Simulation summary

| formula | space group | functional | result |
|---|---|---|---|
| monoclinic La2SiO5 | C2/c | DFT (r2SCAN) | electron polaron coupling constant α 3.26; e⁻ polaron binding energy 194 meV; electron polaron effective mass 1.7 m_0; Fröhlich polaron coupling constant for holes 6.21; average LO phonon energy 57 meV |
| trigonal Ac2O3 | P-3m1 | DFT (r2SCAN) | electron polaron coupling constant α 1.76; e⁻ polaron binding energy 103 meV; electron polaron effective mass 0.46 m_0; average LO phonon energy 57 meV |